Within optB88-vdW, Sc3Te2Se in P-3m1 is found to have a volume of 24 Å³ per atom.
Ac4N2Se3 in C2/m was studied in PBEsol, where its volume equals 27 Å³ per atom.